Computed values

Q: What does PBE give for a neutral Ga vacancy (site 2 of 3) in GaAlN2 in Cm (36-atom cell)?
A: The M_tot per cell is 3 μ_B and the maximum site-projected spin moment is 0.222 μ_B.

Task: estimate the r2SCAN result for neutral gold on the indium site (Au_In) in AuInO2 in R-3m, rhombohedral (28 atoms per supercell).
Answer: mean radial shift ⟨Δr⟩ of the defect's first neighbours (negative if inward) 0.080 Å and largest displacement of a host atom 0.080 Å

Q: What does r2SCAN+D3(BJ)-ATM give for K4IrO4 in I4/m?
A: The net spin moment is 0.3 Bohr magnetons per atom.

Q: What does r2SCAN give for the (100) surface plane of SrPd2Ge2 in I4/mmm, tetragonal (film 8.7 angstroms in thickness)?
A: The surface energy is 1.0 J/m2.

Task: estimate the LDA result for a neutral indium monovacancy (V_In) in LiInSnO4 in Pmc2_1, orthorhombic (28 atoms per supercell).
Answer: M_tot per cell 3 μ_B and maximum site-projected spin moment 0.634 μ_B

Q: What does MACE-MPA-0 (machine-learned potential) give for a neutral molybdenum monovacancy (V_Mo) (next to 1 Se and 5 Te) in MoSeTe in Cm, monoclinic (24-atom simulation cell, with respect to the elemental phases) (remark: doubtful: it includes the strain energy of another functional's geometry)?
A: The defect formation enthalpy ΔHf is 2.4 eV.

Q: What does PBE give for the (10-10) surface plane of WN in P6_3/mmc, hexagonal (film 4.9 angstroms in thickness)?
A: The DOS near EF (about ±0.2 eV) is 0.423 states/eV per atom.

Task: estimate the SevenNet-l3i5 (machine-learned potential) result for AlBN2 in P3m1, trigonal.
Answer: average volume per atom 8 Å³ per atom

Task: estimate the r2SCAN result for a 2D sheet of PbI2.
Answer: ionisation energy 6.6 eV

In the lab, LiTaO3 (R3c) shows a formation enthalpy of -1419.2 kJ/mol (hexagonal, 298 K).
Q: What does PBE give for ferroelectric LiTaO3 in R3c (remark: doubtful: it includes the strain energy of another functional's geometry)?
A: The heat of formation is -2.7 eV/atom.

Q: What does PBE give for the (11-20) surface of ScAlO3 in R3c (7.7 Å film)?
A: The nearest-neighbor distance averaged over all atoms is 1.886 Å, the film thickness t from the outermost nuclear positions is 6.708 Å and the shortest interatomic distance is 1.809 Å.

Task: estimate the r2SCAN result for a 2D sheet of PtS2.
Answer: maximum phonon frequency at Γ (simulation cell) 351.1 cm^-1